Ba3Sr3S2Se4 in Cm by DFT-LDA (remark: doubtful: it includes the strain energy of another functional's geometry) -> energy relative to the composition-weighted average of Ba3SSe2 and Sr3SSe2 in their P-3m1 forms 22.09 meV/atom